First-principles data

| Formula | Space group | Method | Result |
|---|---|---|---|
| Mg4TaNbN6 | Cm | r2SCAN | hole effective mass mh* harmonically averaged over directions 1.916 mₑ; maximum phonon frequency at Γ (simulation cell) 851.7 1/cm |
| MgGa2SiN4 | I-42m | r²SCAN+D3(BJ) | calculated bandgap energy 3.40 eV |